NaLaSn2O6 [R3]
functional: HSE06
computed smallest direct gap: 4.083 eV
hole mass (harmonic mean over directions): 1.598 m_e